Simulation summary

PBEsol run on Zn2SSe (R3m, No. 160), neutral zinc vacancy (VZn) (next to 1 S and 3 Se), supercell size: 28 atoms, reference: pure elements finished: defect formation enthalpy ΔH_f = 3.28 eV
LDA run on Ba2TiSnO6 (Fm-3m, No. 225), neutral tin vacancy (VSn), supercell size: 40 atoms, reference: pure elements finished: defect formation enthalpy ΔH_f = 10.95 eV
PBEsol run on Ga5AlSb6 (P3m1), neutral Ga vacancy (site 1 of 5), 36-atom cell, from the pure elements finished: defect formation enthalpy ΔH_f = 1.88 eV
PET-OMat-S (machine-learned potential) run on WMoS2Se2 (P-6m2, No. 187), neutral tungsten-on-selenium antisite defect (WSe), supercell size: 24 atoms, reference: pure elements (remark: doubtful: it includes the strain energy of another functional's geometry) finished: defect formation enthalpy ΔH_f = 5.23 eV
PBEsol run on CoNiSi4 (R-3m, No. 166), neutral nickel vacancy (VNi), supercell size: 24 atoms, reference: pure elements finished: defect formation enthalpy ΔH_f = 2.84 eV
MACE-MPA-0 (machine-learned potential) run on TiTaSi4 (Amm2), neutral Ti-on-Ta antisite, 30-atom cell, from the pure elements finished: defect formation enthalpy ΔH_f = -0.61 eV
vdW-DF-C09 run on NbSiC2 (P6_3mc, No. 186), neutral carbon-on-silicon antisite defect (CSi), supercell size: 32 atoms, reference: pure elements (remark: doubtful: it includes the strain energy of another functional's geometry) finished: defect formation enthalpy ΔH_f = 3.65 eV
PBEsol run on TiNbAl6 (Cmmm, No. 65), neutral aluminum-on-titanium antisite defect (AlTi), supercell size: 32 atoms, reference: pure elements finished: defect formation enthalpy ΔH_f = 2.54 eV
PBE run on W4Se7Te (P3m1, No. 156), neutral selenium vacancy (VSe) (site 5 of 7), supercell size: 36 atoms, reference: pure elements (remark: doubtful: it includes the strain energy of another functional's geometry) finished: defect formation enthalpy ΔH_f = 2.58 eV
r2SCAN run on Y2O2Te (I4/mmm, No. 139), neutral oxygen vacancy (VO), supercell size: 25 atoms, reference: pure elements finished: defect formation enthalpy ΔH_f = 6.86 eV
PBE run on InAl3O6 (R3, No. 146), neutral oxygen vacancy (VO) (4-fold site), supercell size: 40 atoms, reference: pure elements finished: defect formation enthalpy ΔH_f = 4.46 eV
LDA run on ScAl2N3 (P-3m1, No. 164), neutral nitrogen vacancy (VN) (next to 1 Al and 4 Sc), supercell size: 36 atoms, reference: pure elements (remark: doubtful: it includes the strain energy of another functional's geometry) finished: defect formation enthalpy ΔH_f = 4.72 eV
revPBE run on SnGe7 (I-42m), neutral Sn vacancy, 32-atom cell, Sn-rich (remark: doubtful: it includes the strain energy of another functional's geometry) finished: defect formation enthalpy ΔH_f = 1.85 eV
PBEsol run on Os4Cd3Si3 (C2/m), neutral Cd vacancy (next to 4 Cd and 8 Os), 30-atom cell, from the pure elements finished: defect formation enthalpy ΔH_f = 0.42 eV
r2SCAN run on K2Sb2ZrS6 (P-3, No. 147), neutral antimony vacancy (VSb), supercell size: 33 atoms, reference: pure elements (remark: doubtful: it includes the strain energy of another functional's geometry) finished: defect formation enthalpy ΔH_f = 2.40 eV
TPSS run on GeSiCSn (R3m, No. 160), neutral germanium interstitial (Ge_i), supercell size: 28 atoms, reference: pure elements (remark: doubtful: it includes the strain energy of another functional's geometry) finished: defect formation enthalpy ΔH_f = 4.09 eV
SevenNet-0 (machine-learned potential) run on InScS3 (P6_3/mmc, No. 194), neutral indium interstitial (In_i), supercell size: 30 atoms, reference: pure elements finished: defect formation enthalpy ΔH_f = -0.09 eV
MACE-MPA-0+D3(BJ) (machine-learned potential) run on BeBr2 (Ibam, No. 72), neutral bromine interstitial (Br_i), in the beryllium-rich limit, using a cell of 30 atoms finished: defect formation enthalpy ΔH_f = 2.88 eV
PBE run on HfZr2TiSi4 (Pm, No. 6), neutral silicon vacancy (VSi) (site 1 of 4), supercell size: 32 atoms, reference: pure elements finished: defect formation enthalpy ΔH_f = 2.65 eV
MACE-MPA-0 (machine-learned potential) run on ZrS2, neutral sulfur-on-zirconium antisite defect (SZr) in a sheet, in the zirconium-rich limit, using a cell of 36 atoms finished: defect formation enthalpy ΔH_f = 8.60 eV
PBE run on GaSe, neutral Se-on-Ga antisite in a sheet, 64-atom cell, Ga-rich finished: defect formation enthalpy ΔH_f = 3.78 eV
PBEsol+D3(BJ) run on demicheleite-(I) (BiSI), neutral iodine vacancy (VI), supercell size: 24 atoms, reference: pure elements (remark: doubtful: it relaxed to a cell whose proportions differ from the given one's by over 8%) finished: defect formation enthalpy ΔH_f = 3.07 eV
r2SCAN run on alpha-Tl, neutral interstitial boron atom (B_i), in-plane strain: -1% biaxial, plane: (0001), cell size: 36 atoms, μ_i = μ_i(pure element) finished: defect formation enthalpy ΔH_f = 2.73 eV
PBE run on wurtzite InN (P63mc), neutral N vacancy, 36-atom cell, In-rich finished: defect formation enthalpy ΔH_f = 1.46 eV
PBEsol run on W3Mo2 (I4/mmm, No. 139), neutral tungsten vacancy (VW) (next to 4 Mo and 4 W), in the tungsten-rich limit, using a cell of 25 atoms finished: defect formation enthalpy ΔH_f = 3.23 eV
MS2 run on Mg3P2 (P-3m1), neutral Mg vacancy (4-fold site), 30-atom cell, Mg-rich (remark: doubtful: it includes the strain energy of another functional's geometry) finished: defect formation enthalpy ΔH_f = 3.43 eV
PBE run on SrCaZr2Al8 (Cm, No. 8), neutral aluminum interstitial (Al_i), supercell size: 36 atoms, reference: pure elements (remark: doubtful: it includes the strain energy of another functional's geometry) finished: defect formation enthalpy ΔH_f = 3.37 eV
PBE run on YGaSc4N6 (P2/m, No. 10), neutral yttrium-on-scandium antisite defect (YSc) (site 1 of 2), supercell size: 24 atoms, reference: pure elements finished: defect formation enthalpy ΔH_f = 0.57 eV
r²SCAN+rVV10 run on HfTi3Si8 (Amm2, No. 38), neutral silicon vacancy (VSi) (next to 2 Hf, 4 Si and 2 Ti), supercell size: 36 atoms, reference: pure elements (remark: doubtful: it includes the strain energy of another functional's geometry) finished: defect formation enthalpy ΔH_f = 1.39 eV
r²SCAN+D3(BJ) run on trigonal Se (P3_221, No. 154), neutral interstitial oxygen atom (O_i), supercell size: 27 atoms, reference: pure elements finished: defect formation enthalpy ΔH_f = -0.07 eV
MACE-MPA-0+D3(BJ) (machine-learned potential) run on WMoS2Te2 (P3m1, No. 156), neutral sulfur vacancy (VS) (next to 3 W), supercell size: 24 atoms, reference: pure elements finished: defect formation enthalpy ΔH_f = 3.83 eV
PET-OMat-S+D3(BJ) (machine-learned potential) run on In2GaAl2P5 (Cm, No. 8), neutral indium-on-aluminum antisite defect (InAl) (site 1 of 2), supercell size: 30 atoms, reference: pure elements finished: defect formation enthalpy ΔH_f = 0.80 eV